Calculated properties

Formula & Space group & Case & Method & Ionisation energy [eV] \\
\hline
(101̄)-oriented tin sesquioxide surface & C2/m, No. 12 & O termination above SnO, from the bulk band edges & r2SCAN+rVV10 & 5.45 \\